First-principles data

Co diffusion along the Σ13 (510)[001] symmetric tilt grain boundary in fcc Cu
functional: r2SCAN
remark: this method missed its lab check
Co_Cu–V_Cu pair migration barrier along [001]: 0.84 eV
Co_Cu–V_Cu pair migration barrier along [1-50]: 1.47 eV
migration activation energy Em of interstitial(cy) Co parallel to [001]: 0.35 eV
migration activation energy Em of interstitial(cy) Co parallel to [1-50]: 1.77 eV